With r2SCAN with spin–orbit coupling, we obtain for C28H26N4O4 (space group P-1, no. 2) a magnitude of the valence-band spin splitting of 0.00 meV, a VB spin-splitting coefficient α of 0.00 eV Å, a SOC-induced conduction-band spin splitting of 0.00 meV and a conduction band spin splitting parameter α_c of 0.00 eV Å.

Calculations on Cs5H3Br2 (space group C2/m, no. 12) with r2SCAN with spin–orbit coupling yield a magnitude of the valence-band spin splitting of 0.00 meV, a VB spin-splitting coefficient α of 0.00 eV Å, a SOC-induced conduction-band spin splitting of 0.00 meV and a conduction band spin splitting parameter α_c of 0.00 eV Å.

With r2SCAN with spin–orbit coupling, we obtain for NaMoO3F (space group P2_1/m, no. 11) a magnitude of the valence-band spin splitting of 0.00 meV, a VB spin-splitting coefficient α of 0.00 eV Å, a SOC-induced conduction-band spin splitting of 0.00 meV and a conduction band spin splitting parameter α_c of 0.00 eV Å.

With r2SCAN with spin–orbit coupling, we obtain for MgSb2Se4 (space group C2/m, no. 12) a magnitude of the valence-band spin splitting of 0.00 meV, a VB spin-splitting coefficient α of 0.00 eV Å, a SOC-induced conduction-band spin splitting of 0.00 meV and a conduction band spin splitting parameter α_c of 0.00 eV Å.

Calculations on RbBa2Cl5 (space group Immm, no. 71) with r2SCAN with spin–orbit coupling yield a magnitude of the valence-band spin splitting of 0.00 meV, a VB spin-splitting coefficient α of 0.00 eV Å, a SOC-induced conduction-band spin splitting of 0.00 meV and a conduction band spin splitting parameter α_c of 0.00 eV Å.

Calculations on BaGa4O7 (space group Pmn2_1, no. 31) with r2SCAN with spin–orbit coupling yield a magnitude of the valence-band spin splitting of 0.00 meV and a SOC-induced conduction-band spin splitting of 0.00 meV.

Calculations on SrZnGe2O6 (space group C2/c, no. 15) with r2SCAN with spin–orbit coupling yield a magnitude of the valence-band spin splitting of 0.00 meV, a VB spin-splitting coefficient α of 0.00 eV Å, a SOC-induced conduction-band spin splitting of 0.00 meV and a conduction band spin splitting parameter α_c of 0.00 eV Å.

Calculations on SO2ClF (space group Pca21) with r2SCAN with spin–orbit coupling yield a magnitude of the valence-band spin splitting of 0.00 meV and a SOC-induced conduction-band spin splitting of 0.00 meV.